Simulation summary

- Sn3O2F2 (space group No. 114): r2SCAN with independent particles and HSE06's gap, at long wavelengths Δn(ω→0) in the IPA 0.035, index of refraction n(λ → ∞) at the independent-particle level 1.94
- Cs2B4O7 (space group No. 2): r2SCAN+rVV10 volume per atom 14.7 Å³/atom
- Ge2As2Te5 (space group No. 164): r2SCAN+D4 calculated Kane energy at the minimum direct band gap 3.33 eV, calculated absorption onset relative to the band gap 0.15 eV
- AgCuI2 (space group No. 122): r2SCAN+rVV10 electron effective mass for density of states calculations 0.19 m0, lightest principal electron mass 0.19 m0, heaviest principal electron mass 0.20 m0, interband spacing to the next-higher band at the electron band edge 1.60 eV, hole DOS mass 1.75 m0, hole effective mass in the lightest direction 0.92 m0
- Li4IrPt3 (space group No. 187): DFT-r2SCAN density 12.39 g/cm³, signed distance to the hull of all other phases (positive above) 10 meV per atom, atomization energy per atom 4.35 eV atom⁻¹, Fermi-level density of states 0.39 per eV per atom
- CuMgCl3 (space group No. 167): DFT-r2SCAN net magnetization 0.00 μ_B/atom
- CaPtN (space group No. 131): r2SCAN+rVV10 heat of formation -0.85 eV atom⁻¹
- magnesium aluminate spinel (space group No. 227): DFT-r2SCAN 1/α at 30.4 nm (TDDFT) 27.2 nm, 1/α at 58.4 nm (TDDFT) 5.8 nm, TD-DFT reflectivity R at λ = 30.4 nm 0.94 %, TD-DFT reflectivity R at λ = 58.4 nm 23.7 %
- MgBC (space group No. 187): r2SCAN, for the best-conducting or the mean polarisation ħω at interband Im ε = 1 (best-conducting or mean polarization) 2.82 eV, lowest plasmon energy ħω_p (highest-conductivity or averaged polarization) 3.63 eV
- LiPbCl3 (space group No. 161): r2SCAN, of the electrons alone, at long wavelengths refractive index (RI) 1.920, birefringence 0.029
- Na2PdP2O7 (space group No. 2), spin-unpolarized: r2SCAN+rVV10 heat of formation -2.08 eV atom⁻¹
- NaLi4LuSi2O8 (space group Pbcm): DFT-r2SCAN volume per atom 10.4 Å³/atom